First-principles data

PBEsol ΔSCF on r2SCAN+rVV10 geometries gives a surface Hf atom (bonded to 6 O, and to N of the adsorbate; 3.2 Å below the adsorbate-free surface's top heavy atom) beside intact adsorbed NEt3 on amorphous HfO2 surface with OH at an areal density of 6.7 nm⁻² (surface coverage 0.84 nm⁻²) (remark: its lab check passed, but had no case like this; one small patch, and a learned potential made the glass; less sure for a transition metal in a compound) a Hf 4f7/2 CLS relative to the substrate component of 0.23 eV.